Ti6Ga2O in Fm-3m / r2SCAN / atomic volume 14.7 Å^3/atom
LaPtSb3 in Pbcm, #57 / r2SCAN / net magnetic moment μ 0.00 μ_B/atom
pyrochlore Cd2Re2O7 / r2SCAN / shear modulus 90 GPa / elastic modulus 230 GPa
RbWSbO6 in P4_122, #91, temperature: 300 / r2SCAN / κ_L along c at room temperature (r2SCAN-BTE) 2.18 W/(m K)
NaSrS in P4/nmm, #129 / r2SCAN / bulk modulus B 25 GPa
Si7Se2 in I-4m2, #119 / r²SCAN+rVV10 / net magnetic moment μ 0.00 μ_B/atom
alpha-GeTe in R3m / HSE06, on the structure from r²SCAN+rVV10 / optical dielectric constant ε_∞ calculated with HSE06 31.78 [experiment: electronic permittivity 36 (295 K)]
Cu4Pt3O8 in R-3m, #166 / r²SCAN+U / net magnetic moment μ 0.00 μ_B/atom
Hf4TaN5 in I4/m, #87 / r2SCAN / bulk modulus B 293 GPa
TaBeB in P6_3/mmc, #194 / PBEsol / line resistivity at 8 nm linewidth and 300 K (square cross-section) 48.9 uOhm cm
Hg4As3P5 in P1 / perturbation theory (r²SCAN) / high-frequency dielectric constant used as input to AMSET 13.9
LiCuO2 in I4_1/amd, #141 / r²SCAN+U / bulk modulus B 140 GPa